1. manganese silicide Mn3Si (No. 194): r2SCAN density ρ 6.36 g cm⁻³, ΔE vs. competing phases 76 meV atom⁻¹, cohesive energy 3.80 eV atom⁻¹, total density of states (TDOS) at E_F 0.50 per eV per atom [expt.: Mn3Si (cubic, Fm-3m): density 6.6 g/cm³ (theoretical density)]
2. calcium yttrium hydride CaY3H6 (No. 166): r2SCAN (remark: the crystal is unstable) H2 release energy 2.22 eV per molecule
3. G-type La2Si2O7, gap: HSE06, wavelength: 265, thickness: 500: r2SCAN computed Kane energy parameter of the lowest vertical band-to-band transition 0.00 eV
4. B34O9S28 (No. 143): HSE06 computed direct gap E_g^dir 3.67 eV
5. SrLaNiCoO6 (No. 82): r2SCAN (remark: the magnetic order is undecided) net magnetic moment μ 0.00 μB per atom
6. TiTa4Se5S3 (P63mc): r2SCAN+rVV10 computed E_g 0.00 eV
7. zinc iron vanadium oxide ZnFe2V3O11 (No. 2): r2SCAN+U K_0 101 GPa
8. titanium niobium oxide TiNb2O4 (No. 6): r2SCAN+U (remark: the magnetic order is undecided) largest atomic magnetic moment 1.03 μ_B, magnetic polarization J 0.10 T, magnitude of the spin polarization at the Fermi level 14 %, min(E_non-FM) − E_FM -12 meV per magnetic atom